First-principles data

When the reaction O-Fe(C5H5)* + NH3 → O-Fe(NH2)* + CpH (co-reactant's ligand exchange; following O-H* + FeCp2 → O-Fe(C5H5)* + CpH; the grafted Fe is bonded to one O and one OH of the surface) on α-cristobalite SiO2(101) with 4.9 single silanols per nm² (1.63 nm² cell) is calculated with rev-vdW-DF2//r2SCAN+rVV10 (remark: r2SCAN+rVV10 missed its lab check on barriers; a lower path may exist), the transition-state energy relative to the adsorbed state is 1.45 eV, the transition-state energy relative to the separated reactants is 0.58 eV, the ΔE‡_rev (adsorbed products) is 0.97 eV and the overall energy barrier including desorption (largest rise from any state to a later one) is 1.50 eV.